We ran rVV10 on Mo2ReSSe5 in Cm (-2.4% biaxial strain in the (001) plane, other dimensions held) (remark: without LO-TO splitting) and found that its maximum zone-center phonon frequency (no LO-TO splitting) is 365 1/cm.
We ran r2SCAN on InGa5BN7 in R3m (remark: without LO-TO splitting) and found that its maximum zone-center phonon frequency (no LO-TO splitting) is 1129 1/cm.
When Zn5S3Se2 in R-3m is calculated with PET-MAD-S 1.6 (machine-learned potential) (remark: without LO-TO splitting), the maximum zone-center phonon frequency (no LO-TO splitting) is 292 1/cm.
We ran MACE-MPA-0 (machine-learned potential) on Mg2Sc2Ni in I4/mmm (-1% biaxial strain in the (001) plane) (remark: without LO-TO splitting) and found that its maximum zone-center phonon frequency (no LO-TO splitting) is 239 1/cm.